crystal  symmetry  case  functional  ΔH relative to the hexagonal close-packed structure [meV/atom]
yttrium  R-3m  pressurized to 6 GPa  PET-MAD-S 1.6 (machine-learned potential)  21.21